Task: estimate the r2SCAN result for a complex of an oxygen dopant on an arsenic site and an aluminum vacancy in zinc-blende AlAs (charge 0, C3v symmetry, local vibrational mode: the 4th highest of 5, in a phonon gap) (remark: the ground state's spin is unsure).
Answer: fraction of the mode's kinetic energy localized on the defect's O atom 0.52, kinetic energy distribution (KED) fraction for the most strongly contributing of 3 Al atoms located 1.92 Å from the defect O 0.07, fraction of the mode's kinetic energy on an Al atom 1.92 Å from the defect's O (2nd largest fraction among 3 such atoms) 0.07, fraction of the mode's kinetic energy on an Al atom 1.92 Å from the defect's O (3rd largest fraction among 3 such atoms) 0.07, kinetic energy distribution (KED) fraction for one arsenic atom in the vicinity of the defect 0.06 and angular deviation from ⟨111⟩ of the motion of the oxygen atom in the defect 0 °

Task: estimate the r2SCAN result for a complex of a carbon dopant on an arsenic site and a selenium dopant on an arsenic site in zinc-blende GaAs (charge 0, Cs symmetry, local vibrational mode: the 3rd highest of 3, mainly a stretch of Ga-C).
Answer: fraction of the mode's kinetic energy localized on the defect's C atom 0.94, mode KE fraction on one Ga (2.07 Å from defect C) 0.04 and angular deviation from ⟨111⟩ of the motion of the carbon atom in the defect 6 °